DFT results

GGA-PBE gives the (100) rutile iridium dioxide surface (d_slab = 9.0 Å) a WF of 6.33 eV.

In the lab, HfSi2 (Cmcm) shows a work function of 4.51 eV (298 K). vdW-DF gives the (001) C49 hafnium disilicide surface (d_slab = 5.5 Å) a WF of 4.16 eV.

revPBE gives the (010) VHfO4 surface (space group Cmmm) (d_slab = 10.0 Å) a WF of 4.85 eV.

GGA-PBEsol gives the (110) surface of HfCd (space group P4/nmm) (4.3 Å film) a WF of 3.84 eV.

GGA-PBE gives the (110) surface of fluorite-type LuH2 (space group Fm-3m) (14.2 Å film) a WF of 1.95 eV.

As measured, In (I4/mmm) has a work function of 4.2 eV. SCAN predicts that the (001) bcc indium surface (d_slab = 11.5 Å) has a WF of 3.89 eV.

r2SCAN meta-GGA gives the (100) D0a Ni3Ta surface (d_slab = 8.5 Å) a WF of 4.86 eV.

r2SCAN meta-GGA gives the (100) ZnCdMgO3 surface (space group P2_1/m) (d_slab = 11.0 Å) a WF of 4.96 eV.

GGA-PBE predicts that the (001) NbTa2C3 surface (space group Immm) (d_slab = 4.7 Å) has a WF of 4.17 eV.

r2SCAN meta-GGA gives the (100) RhLaSi3 surface (space group I4mm) (d_slab = 6.4 Å) a WF of 3.89 eV.

vdW-DF2 gives a sheet of CuSnO2 (space group P4mm) (1 layer) (remark: doubtful) a WF of 5.47 eV.

GGA-PBEsol predicts that a (0001) film of TaGe2 (about 11 Å thick, with Al for the outermost Ge) has a WF of 4.20 eV.

GGA-PBEsol predicts that the (10-10) Ti2CN surface (space group R-3m) (d_slab = 5.2 Å) has a WF of 3.99 eV.

DFT-LDA predicts that a 2D slab of ordered Hf0.5Ti0.5Se2 (space group C2/m) (thickness 1 layer) has a WF of 5.52 eV.

optB88-vdW predicts that a 2D slab of ordered W0.5Mo0.5Te2 (space group Pm) (2 monolayers) has a WF of 4.68 eV.

GGA-PBEsol predicts that the (0001) In3Ni2 surface (space group P-3m1) (d_slab = 21.5 Å) has a WF of 4.23 eV.